{"compound": "triclinic CuBaF₆", "space_group": "P1̄, no. 2", "method": "r2SCAN shifted to the HSE06 gap", "RI (long-wavelength limit)": 1.90, "high-frequency dielectric constant": 3.63, "index of refraction at 589 nm": 2.30, "long-wavelength birefringence": 0.141, "Δn at 589 nm": 0.631, "direct absorption edge (α = 1 μm⁻¹) [eV]": 2.08}
{"compound": "cubic HfCaF₆", "method": "r2SCAN shifted to the HSE06 gap", "RI (long-wavelength limit)": 1.38, "high-frequency dielectric constant": 1.89, "index of refraction at 589 nm": 1.38, "V_d": 88, "direct absorption edge (α = 1 μm⁻¹) [eV]": 9.93, "theoretical absorption onset relative to the band gap [eV]": 0.41}
{"compound": "1T-hafnium disulfide", "method": "r2SCAN+rVV10 shifted to the HSE06 gap", "RI (long-wavelength limit)": 2.75, "high-frequency dielectric constant": 7.59, "index of refraction at 589 nm": 3.07, "long-wavelength birefringence": 0.363, "Δn at 589 nm": 0.490, "direct absorption edge (α = 1 μm⁻¹) [eV]": 2.78, "experiment": "refractive index = 2.49, electronic permittivity = 6.2 (in the basal plane, infrared reflectivity)"}
{"compound": "monoclinic NpLi₂S₃", "space_group": "C2/m, no. 12", "method": "r2SCAN shifted to the HSE06 gap", "RI (long-wavelength limit)": 2.37, "high-frequency dielectric constant": 5.62, "index of refraction at 589 nm": 2.54, "long-wavelength birefringence": 0.130, "Δn at 589 nm": 0.192, "direct absorption edge (α = 1 μm⁻¹) [eV]": 2.62}